DFT results

Calculations on Sr2Au4SnSb3 [P-4m2, No. 115] with r2SCAN+rVV10 yield an absorption cross section per particle volume (C_abs/V) for a small sphere immersed in water, 400 to 700 nm of 16 μm²/μm³ and an absorption cross section per particle volume (C_abs/V) for a small sphere immersed in water, 700 to 1350 nm of 8.0 μm²/μm³.
Calculations on Ba2Pd3InGa4 [P-4m2, No. 115] with r2SCAN yield an absorption cross section per particle volume (C_abs/V) for a small sphere immersed in water, 400 to 700 nm of 27 μm²/μm³ and an absorption cross section per particle volume (C_abs/V) for a small sphere immersed in water, 700 to 1350 nm of 5.4 μm²/μm³.
With r2SCAN, we obtain for YHg2 [P6/mmm, No. 191] an absorption cross section per particle volume (C_abs/V) for a small sphere immersed in water, 400 to 700 nm of 18 μm²/μm³ and an absorption cross section per particle volume (C_abs/V) for a small sphere immersed in water, 700 to 1350 nm of 6.3 μm²/μm³.
With r2SCAN, we obtain for ordered Hf0.5Ti0.5Au2 [P4/mmm, No. 123] an absorption cross section per particle volume (C_abs/V) for a small sphere immersed in water, 400 to 700 nm of 12 μm²/μm³ and an absorption cross section per particle volume (C_abs/V) for a small sphere immersed in water, 700 to 1350 nm of 4.7 μm²/μm³.
Calculations on CrMnSb2 [P-3m1, No. 164] with r2SCAN yield an absorption cross section per particle volume (C_abs/V) for a small sphere immersed in water, 400 to 700 nm of 16 μm²/μm³ and an absorption cross section per particle volume (C_abs/V) for a small sphere immersed in water, 700 to 1350 nm of 7.4 μm²/μm³.
With r2SCAN, we obtain for Zr3NbPd2 [P4/mmm, No. 123] an absorption cross section per particle volume (C_abs/V) for a small sphere immersed in water, 400 to 700 nm of 19 μm²/μm³ and an absorption cross section per particle volume (C_abs/V) for a small sphere immersed in water, 700 to 1350 nm of 3.6 μm²/μm³.
Calculations on BaMg9Ga2 [I41/amd, No. 141] with r2SCAN yield an absorption cross section per particle volume (C_abs/V) for a small sphere immersed in water, 400 to 700 nm of 10 μm²/μm³ and an absorption cross section per particle volume (C_abs/V) for a small sphere immersed in water, 700 to 1350 nm of 2.6 μm²/μm³.
Calculations on Y2ScCuAl3Ge2 [Amm2, No. 38] with r2SCAN yield an absorption cross section per particle volume (C_abs/V) for a small sphere immersed in water, 400 to 700 nm of 13 μm²/μm³ and an absorption cross section per particle volume (C_abs/V) for a small sphere immersed in water, 700 to 1350 nm of 3.7 μm²/μm³.
Calculations on Ru2PtGa3 [Cmmm, No. 65] with r2SCAN yield an absorption cross section per particle volume (C_abs/V) for a small sphere immersed in water, 400 to 700 nm of 14 μm²/μm³ and an absorption cross section per particle volume (C_abs/V) for a small sphere immersed in water, 700 to 1350 nm of 7.4 μm²/μm³.
With r2SCAN, we obtain for CaCo4Sn6 [I-42m, No. 121] an absorption cross section per particle volume (C_abs/V) for a small sphere immersed in water, 400 to 700 nm of 9.2 μm²/μm³ and an absorption cross section per particle volume (C_abs/V) for a small sphere immersed in water, 700 to 1350 nm of 3.0 μm²/μm³.
With r2SCAN, we obtain for LaNi2Al2 [Fddd, No. 70] an absorption cross section per particle volume (C_abs/V) for a small sphere immersed in water, 400 to 700 nm of 21 μm²/μm³ and an absorption cross section per particle volume (C_abs/V) for a small sphere immersed in water, 700 to 1350 nm of 6.7 μm²/μm³.
Calculations on TaNbZn4 [F-43m] with r2SCAN yield an absorption cross section per particle volume (C_abs/V) for a small sphere immersed in water, 400 to 700 nm of 14 μm²/μm³ and an absorption cross section per particle volume (C_abs/V) for a small sphere immersed in water, 700 to 1350 nm of 5.0 μm²/μm³.